MgSiPAs [I212121] | GLLB-SC | calculated E_g (direct) 2.344 eV
AlBN2 [Cm], +1.5% biaxial strain in the (001) plane, other dimensions held | DSH | calculated E_g (direct) 5.465 eV
chalcopyrite ZnSnP2 [I-42d], +2.4% biaxial strain in the (100) plane, other dimensions held | DD-r2SCANH+SOC | calculated E_g (direct) 1.346 eV; vs observed: unstrained ZnSnP2 (chalcopyrite, I-42d): band gap 1.6 eV (direct, approximate value)
monoclinic HgAg₂GeSe₃Te [Cm, #8], at 3 GPa | HSE12 | calculated E_g (direct) 0.828 eV
tetragonal Rb₂Ca₂SbBi [P4mm, #99] | DFT (PBEsol) | calculated E_g (direct) 1.320 eV
tetragonal KMg₄SbBi₂ [P4/mmm, #123], under uniaxial strain of +2.4% in the [001] direction, other dimensions fixed | LAK | calculated E_g (direct) 1.034 eV
Ba4Sn3O10 [I4/mmm] | DFT (PBEsol) | calculated E_g (direct) 1.872 eV
tetragonal AlGaSc₂N₄ [I-4, #82], biaxially strained by +1.6% in the (001) plane | HSE06 hybrid DFT | calculated E_g (direct) 4.221 eV